Simulation summary

Q: What does DFT (r2SCAN) give for bismuth thallium fluoride (BiTlF₆) in #225 (under uniaxial strain of +2.4% in the [001] direction)?
A: The m_e* is 0.43 m0.